amorphous In-Ga-Zn oxide (In:Ga:Zn = 2:1:3), O atom (neighbours Zn at 1.91 Å (which has 4 O), Ga at 1.91 Å (4 O), Zn at 1.96 Å (4 O), In at 2.26 Å (6 O); 2.78 Å from the defect) at an O vacancy (charge 0; the missing O was bonded to 2 In and 1 Zn; nearest metals In at 2.0 Å, Zn at 2.3 Å, In at 2.6 Å, Zn at 2.6 Å and In at 3.0 Å)
functional: r2SCAN with half a core hole
remark: such values missed their lab check; a learned potential made the glass; it may ionize in a larger cell
O K-edge absorption onset shift relative to the same atom without the defect: -0.62 eV
O K-edge NEXAFS centroid shift referenced to the same atom without the defect: -0.22 eV